{"compound": "Ti–Re pair (neutral atoms, isolated)", "system": "lowest electronic state found, head-on collision, vs. center-of-mass energy", "method": "scalar-relativistic LDA", "remark": "not checked against measurements", "apsis of the collision at 300 eV [Å]": 0.835, "apsis of the collision at 1000 eV [Å]": 0.623, "apsis of the collision at 3000 eV [Å]": 0.4468}
{"compound": "Li–Hg pair (neutral atoms, isolated)", "system": "lowest electronic state found, head-on collision, vs. center-of-mass energy", "method": "scalar-relativistic PBE0", "remark": "not checked against measurements", "apsis of the collision at 1 eV [Å]": 2.002, "apsis of the collision at 3 eV [Å]": 1.715, "apsis of the collision at 10 eV [Å]": 1.361, "apsis of the collision at 30 eV [Å]": 1.065, "apsis of the collision at 100 eV [Å]": 0.780, "apsis of the collision at 300 eV [Å]": 0.554}
{"compound": "an isolated pair of neutral Nb and Re atoms", "system": "lowest electronic state found, head-on collision, by centre-of-mass energy", "method": "scalar-relativistic MP2", "remark": "not checked against measurements; lacks spin-orbit coupling, which matters here; less sure, as one determinant describes the pair poorly", "apsis of the collision at 100 eV [Å]": 1.144}
{"compound": "an isolated pair of neutral Mg and Lu atoms", "system": "lowest electronic state found, head-on collision, by centre-of-mass energy", "method": "scalar-relativistic CCSD(T)", "remark": "not checked against measurements", "apsis of the collision at 1000 eV [Å]": 0.533, "apsis of the collision at 3000 eV [Å]": 0.3674}
{"compound": "an isolated pair of neutral B and Cd atoms", "system": "lowest electronic state found, head-on collision, by centre-of-mass energy", "method": "scalar-relativistic r2SCAN", "remark": "not checked against measurements", "apsis of the collision at 1 eV [Å]": 1.772, "apsis of the collision at 3 eV [Å]": 1.596, "apsis of the collision at 10 eV [Å]": 1.334, "apsis of the collision at 30 eV [Å]": 1.074, "apsis of the collision at 100 eV [Å]": 0.812, "apsis of the collision at 300 eV [Å]": 0.605}
{"compound": "Sr–Hg pair (neutral atoms, isolated)", "system": "lowest electronic state found, head-on collision, vs. center-of-mass energy", "method": "scalar-relativistic MP2", "remark": "not checked against measurements", "apsis of the collision at 1000 eV [Å]": 0.724, "apsis of the collision at 3000 eV [Å]": 0.526}
{"compound": "Li–Pb pair (neutral atoms, isolated)", "system": "lowest electronic state found, head-on collision, vs. center-of-mass energy", "method": "scalar-relativistic MP2", "remark": "not checked against measurements; lacks spin-orbit coupling, which matters here", "apsis of the collision at 1 eV [Å]": 1.817, "apsis of the collision at 3 eV [Å]": 1.655, "apsis of the collision at 10 eV [Å]": 1.375, "apsis of the collision at 30 eV [Å]": 1.083, "apsis of the collision at 100 eV [Å]": 0.800}
{"compound": "Cd–Cs pair (neutral atoms, isolated)", "system": "lowest electronic state found, head-on collision, vs. center-of-mass energy", "method": "scalar-relativistic PBE0", "remark": "not checked against measurements", "apsis of the collision at 1000 eV [Å]": 0.735, "apsis of the collision at 3000 eV [Å]": 0.529}
{"compound": "Sc–Ni pair (neutral atoms, isolated)", "system": "lowest electronic state found, head-on collision, vs. center-of-mass energy", "method": "scalar-relativistic r2SCAN", "remark": "not checked against measurements", "apsis of the collision at 1 eV [Å]": 1.494, "apsis of the collision at 3 eV [Å]": 1.428, "apsis of the collision at 10 eV [Å]": 1.294, "apsis of the collision at 30 eV [Å]": 1.123, "apsis of the collision at 100 eV [Å]": 0.899, "apsis of the collision at 300 eV [Å]": 0.697}
{"compound": "Se–Rb pair (neutral atoms, isolated)", "system": "lowest electronic state found, head-on collision, vs. center-of-mass energy", "method": "scalar-relativistic Hartree-Fock", "remark": "not checked against measurements", "apsis of the collision at 1000 eV [Å]": 0.620, "apsis of the collision at 3000 eV [Å]": 0.4349}
{"compound": "Ca–Fe pair (neutral atoms, isolated)", "system": "lowest electronic state found, head-on collision, vs. center-of-mass energy", "method": "scalar-relativistic CCSD(T)", "remark": "not checked against measurements; less sure, as one determinant describes the pair poorly", "apsis of the collision at 3 eV [Å]": 1.731}
{"compound": "Ba–Hf pair (neutral atoms, isolated)", "system": "lowest electronic state found, head-on collision, vs. center-of-mass energy", "method": "scalar-relativistic LDA", "remark": "not checked against measurements", "apsis of the collision at 1000 eV [Å]": 0.748, "apsis of the collision at 3000 eV [Å]": 0.553}